Simulation summary

Q: What does RPBE//r2SCAN+rVV10 give for the removal of one surface atom as SiF3(g) on initially bare 4H-SiC(11-20) after adsorption of 14.9 F per nm² (in-plane supercell area: 1.07 nm2) (remark: not checked against measurements; a rebuilt layer, which a real surface needn't reach; an upper bound)?
A: The ΔE_removal at the most favorable site found, with any ligands drawn from the surface is 2.20 eV.

Q: What does RPBE//r2SCAN+rVV10 give for the removal of one surface atom as AsCl3(g) on initially bare In0.5Ga0.5As(110), after adsorbing 5.5 Cl per nm² (1.46 nm² cell) (remark: not checked against measurements; a rebuilt layer, which a real surface needn't reach; an upper bound; the alloy is an ordered stand-in)?
A: The ΔE_removal at the most favorable site found, with any ligands drawn from the surface is 2.20 eV.

Task: estimate the RPBE//r2SCAN+rVV10 result for the removal of one surface atom as InCl3(g) on HCl/a-InGaZnO4 (coverage 7.7 nm⁻², clean starting surface) (in-plane supercell area: 1.16 nm2) (remark: not checked against measurements; a rebuilt layer, which a real surface needn't reach; an upper bound; one patch of a glass that a learned potential made).
Answer: ΔE_removal at the most favorable site found, with any ligands drawn from the surface 1.89 eV

Q: What does r2SCAN+rVV10 give for the removal of one surface atom as Zr(g) on initially clean ZrN(100) after O-for-N substitution at 2.4 nm⁻² (in-plane supercell area: 0.84 nm2) (remark: not checked against measurements; an upper bound)?
A: The ΔE_removal at the most favorable site found, with any ligands drawn from the surface is 7.53 eV.

Task: estimate the rev-vdW-DF2//r2SCAN+rVV10 result for the removal of one surface atom as IrI3(g) on clean Ir(100) surface after uptake of 10.2 I atoms/nm² (in-plane supercell area: 1.18 nm2) (remark: not checked against measurements; a rebuilt layer, which a real surface needn't reach; an upper bound).
Answer: ΔE_removal at the most favorable site found, with any ligands drawn from the surface 3.11 eV

Task: estimate the r2SCAN+rVV10 result for the removal of one surface atom as NbO2(g) on clean Nb(110) surface after uptake of 9.8 O atoms/nm² (in-plane supercell area: 0.92 nm2) (remark: not checked against measurements; an upper bound).
Answer: ΔE_removal at the most favorable site found, with any ligands drawn from the surface 7.76 eV

Q: What does r2SCAN+rVV10 give for the removal of one surface atom as CF4(g) on initially bare diamond(100), with symmetric dimers (2×1), after adsorbing 11.9 HF per nm² (1.01 nm² cell) (remark: not checked against measurements; an upper bound; r2SCAN+rVV10's magnetism here may be an artefact)?
A: The ΔE_removal at the most favorable site found, with any ligands drawn from the surface is 6.19 eV.